{"compound": "single Fe atom adsorbed at a close-packed step of Nb(110)", "method": "transition-state theory on r2SCAN+rVV10 with PBEsol's prefactor", "remark": "this method missed its lab check on barriers; the adatom is metastable, as it's lower once it enters or rearranges the surface; the program warned about an electronic state; the slab's magnetism may be an artefact", "rate per path of descending the step by a hop (25 °C) [s⁻¹]": 1e-06, "rate per path of descending the step by a hop (100 °C) [s⁻¹]": 0.0052, "rate per path of descending the step by a hop (250 °C) [s⁻¹]": 87, "rate per path of descending the step by a hop (400 °C) [s⁻¹]": 19000}
{"compound": "single adatom of Ti at a step of type A (square microfacet) on Al(111)", "method": "transition-state theory on PBEsol with r2SCAN+rVV10's prefactor", "remark": "the same calculation in r2SCAN+rVV10 missed its lab check on barriers; the adatom is metastable, as it's lower once it enters or rearranges the surface", "rate per path of descending the step by a hop (25 °C) [s⁻¹]": 2.3e-05, "rate per path of descending the step by a hop (100 °C) [s⁻¹]": 0.068, "rate per path of descending the step by a hop (250 °C) [s⁻¹]": 600, "rate per path of descending the step by a hop (400 °C) [s⁻¹]": 94000}
{"compound": "a single Fe adatom at a B step (with a triangular microfacet) of Pd(111)", "method": "transition-state theory on r2SCAN+rVV10 with PBEsol's prefactor", "remark": "this method missed its lab check on barriers; the adatom is metastable, as it's lower once it enters or rearranges the surface; the slab's magnetism may be an artefact", "rate per path of descending the step by a hop (25 °C) [s⁻¹]": 0.041, "rate per path of descending the step by a hop (100 °C) [s⁻¹]": 25, "rate per path of descending the step by a hop (250 °C) [s⁻¹]": 39000, "rate per path of descending the step by a hop (400 °C) [s⁻¹]": 2.2e+06}
{"compound": "single adatom of Pt at a step of type A (square microfacet) on Cu(111)", "method": "transition-state theory on r2SCAN+rVV10", "remark": "this method missed its lab check on barriers; the adatom is metastable, as it's lower once it enters or rearranges the surface", "rate per path of descending the step by a hop (25 °C) [s⁻¹]": 3.5e-07, "rate per path of descending the step by a hop (100 °C) [s⁻¹]": 0.0020, "rate per path of descending the step by a hop (250 °C) [s⁻¹]": 37, "rate per path of descending the step by a hop (400 °C) [s⁻¹]": 8600}